Q: What does r2SCAN+U shifted to the HSE06 gap give for RaVF6 in C2/m?
A: The index of refraction at 589 nm along a principal axis tilted 31° from a is 1.61, the refractive index along the b axis at 589 nm is 1.62 and the refractive index n for 589 nm light polarised at 44° to the c axis is 1.64.

Q: What does r2SCAN+rVV10 shifted to the HSE06 gap give for GdPuCl₆ in #5?
A: The long-wavelength index of refraction is 1.70, the optical dielectric constant is 2.87, the real part of the complex refractive index at 589 nm is 1.72, the Δn (long-wavelength limit) is 0.050, the optical birefringence at 589 nm is 0.055 and the V-number is 46.